| Compound | Symmetry | Functional | Average Bader charge of Ba [e] | Average Bader charge of Mn [e] | Average Bader charge of Sn [e] | Average Bader charge of Se [e] |
|---|---|---|---|---|---|---|
| Ba₂MnSnSe₅ | Cmc2₁, orthorhombic | r2SCAN+rVV10 | 1.44 | 1.17 | 1.21 | -1.05 |